With r2SCAN+rVV10, we obtain for CsSnSe₂S (No. 2) a first-neighbor distance r(Se–Se) of 2.40 Å, a minimum Sn–S interatomic distance of 2.43 Å, a minimum Sn–Se interatomic distance of 2.54 Å and a minimum Cs–S interatomic distance of 3.53 Å.
Calculations on Ca₄MgSi₂N₆ (No. 70) with r2SCAN yield a minimum Si–N interatomic distance of 1.72 Å, a minimum Mg–N interatomic distance of 2.14 Å and a minimum Ca–N interatomic distance of 2.36 Å.
With r2SCAN, we obtain for cadmium(II) sulfate (No. 63) a minimum S–O interatomic distance of 1.46 Å and a minimum Cd–O interatomic distance of 2.25 Å.
With r2SCAN+U, we obtain for Sr₂DyMoO₆ (No. 14) a minimum Mo–O interatomic distance of 1.93 Å, a minimum Dy–O interatomic distance of 2.21 Å and a minimum Sr–O interatomic distance of 2.51 Å.
Calculations on Mg5ZnN4 (Pmmn) with r2SCAN yield a minimum Zn–N interatomic distance of 2.04 Å and a minimum Mg–N interatomic distance of 2.05 Å.
With r2SCAN+U, we obtain for BaLa2NiO5 (Immm) a minimum Ni–O interatomic distance of 1.94 Å, a minimum La–O interatomic distance of 2.40 Å and a minimum Ba–O interatomic distance of 3.00 Å.
Calculations on TlFe₂S₃ (No. 11) with r2SCAN yield a minimum Fe–S interatomic distance of 2.21 Å and a minimum Tl–S interatomic distance of 3.24 Å.
Calculations on AlB2-type yttrium diboride (No. 191) with r2SCAN yield a first-neighbor distance r(B–B) of 1.90 Å and a minimum Y–B interatomic distance of 2.71 Å.